{"compound": "bare (110)-oriented tungsten surface", "system": "surface W atom (bonded to 10 W, and to C of the adsorbate; 0.1 Å below the adsorbate-free surface's top heavy atom; one of 2 alike) beside intact adsorbed RuCpEt(CO)2, areal coverage of 0.88 per square nanometer", "method": "PBEsol ΔSCF on r2SCAN+rVV10 geometries", "remark": "its lab check passed, but had no case like this", "core-level W 4f7/2 binding energy (from the Fermi level, calibrated to one measured line) [eV]": 31.00, "core-level W 4f7/2 binding-energy shift (relative to the substrate's own line) [eV]": -0.40}